- pristine AlN(11-20), reaction Zn(C2H5)2(g) → ZnC2H5* + C2H5* (dissociative adsorption; ZnC2H5 goes to the N atom and C2H5 to the Al atom) at two bonded surface atoms (bare Al and bare N), 1.07 nm² cell: HSE06-D3(BJ)//r2SCAN+rVV10 (remark: not checked against measurements) adsorption energy prior to reaction (negative values indicate binding) -2.47 eV
- H-terminated Ge(100)-(2×1) (one H per dimer atom), etch step (*Ge)2(*GeH)Ge• + C2F6(g) → (*Ge)2(*GeH)GeF + CF3(CF2)(g) (the dangling bond taking F from C2F6), 1.28 nm² cell: r2SCAN+rVV10 (remark: not checked against measurements) pre-reaction adsorption energy (negative = favorable) -0.26 eV, reaction energy from separated reactants to separated products 0.48 eV, reaction energy before product desorption (relative to isolated reactants) 0.21 eV, desorption energy E_des of the volatile product 0.28 eV
- clean (110) surface of GaAs, reaction AsH3(g) → AsH2* + H* (dissociative adsorption; AsH2 goes to the Ga atom and H to the As atom) at two top atoms that face each other across a trough (bare Ga and bare As), 1.35 nm² cell: rev-vdW-DF2//r2SCAN+rVV10 (remark: not checked against measurements) adsorption energy prior to reaction, negative for binding -0.50 eV, reaction energy ΔE, separated reactants → product -0.32 eV
- SiO2(101) (α-cristobalite, 4.9 single silanols/nm²), reaction O-GaMe2* + iPrOH → O-GaMe(OiPr)* + CH4 (co-reactant's ligand exchange; following O-H* + GaMe3 → O-GaMe2* + CH4; the grafted Ga is bonded to one O and one OH of the surface), 1.63 nm² cell: rev-vdW-DF2//r2SCAN+rVV10 (remark: not checked against measurements) adsorption energy prior to reaction (negative values indicate binding) -0.95 eV, reaction energy from separated reactants to separated products -0.89 eV, E(separated products) − E(separated reactants) at the best site found -1.23 eV, reaction energy ΔE_r before product desorption, referenced to the separated reactants -0.86 eV, desorption energy of the gaseous byproduct -0.02 eV
- chlorinated m-HfO2(-111) with 9.2 Cl/nm², ligand transfer Cl* + Si(CH3)3(NMe2) → NMe2* + SiCl(CH3)3, which hands NMe2 to a top Hf atom (originally bonded to 4 O and 3 Cl), 1.31 nm² cell: r2SCAN+rVV10 (remark: not checked against measurements; includes the strain of a crowded layer) pre-reaction adsorption energy, negative for a bound state -0.49 eV, net reaction energy including product desorption, relative to the separated reactants, for the lowest-energy surface form found 0.77 eV
- adsorbate-free anatase TiO2(101), reaction H2O → OH* + H* (dissociative adsorption), 1.16 nm² cell: HSE06-D3(BJ)//r2SCAN+rVV10 (remark: not checked against measurements) adsorption energy prior to reaction (negative values indicate binding) -0.92 eV, product energy relative to the isolated reactants -0.53 eV, reaction energy referenced to the separated reactants, for the most favorable site found -0.66 eV
- (2×2) reconstruction of clean InAs(111)B, reaction H2(g) → H* + H* (dissociative adsorption) at two atoms of one trimer (bare As and bare As), 1.92 nm² cell: HSE06-D3(BJ)//r2SCAN+rVV10 (remark: not checked against measurements) adsorption energy prior to reaction, negative for binding -0.06 eV, reaction energy ΔE, separated reactants → product 0.05 eV
- H-covered Ge(001)-2×1, reaction GeCl2(g) + H* → GeHCl2* (insertion in a surface bond) at a surface Sn atom next to Ge, 2.56 nm² cell: HSE06-D3(BJ)//r2SCAN+rVV10 (remark: not checked against measurements) adsorption energy prior to reaction, negative for binding -0.94 eV, reaction energy ΔE, separated reactants → product -1.48 eV